DFT results

When a (010)-cut slab of C1 O3 Pb1 (thickness ~8 Å, S replacing the outermost O atoms) is calculated with GGA-PBEsol, the average nearest-neighbour interatomic distance is 1.581 Å, the vertical height h between the lowest and highest atoms is 8.187 Å and the substituent–host NN distance in the slab is 1.706 Å.